Calculated properties

Formula  Space group  System  Method  Remark  Result
(110)-oriented B20 GaPt surface  -  10.4-Å-thick slab  GGA-PBE  -  N(E) within ~0.2 eV of EF 0.367 states/eV per atom
Cu2Ni  C2/m, no. 12  -  DFT-LDA  doubtful: it includes the strain energy of another functional's geometry  formation enthalpy 0.07 eV per atom
ordered HfSe0.75S1.25  Cm, no. 8  freestanding sheet, 1 monolayer  PET-OMat-S (machine-learned potential)  doubtful: it includes the strain energy of another functional's geometry  formation enthalpy -1.50 eV per atom
(100)-oriented Ge2PdPt surface  Pmn2_1, no. 31  5.5-Å-thick slab  GGA-PBE  -  mean NN distance 2.489 Å; separation of the film's two opposite outermost atomic planes 3.627 Å; closest atom–atom distance 2.472 Å
(010)-oriented PdPtSi2 surface  Pmc2_1, no. 26  18.0-Å-thick slab  GGA-PBEsol  -  surface formation energy 2.24 J m⁻²
Al4AuCu  I422, no. 97  -  EAM (force field)  -  frequency of the lowest Γ-point optical mode (negative values denote imaginary frequencies) 14.45 cm^-1
demicheleite-(I) (BiSI)  Pnma  (010) surface, 8.4 Å film  r2SCAN meta-GGA  -  surface formation energy 0.26 J m⁻²
D022 Ni3V  -  -  PET-OMat-S (machine-learned potential)  -  formation enthalpy -0.24 eV per atom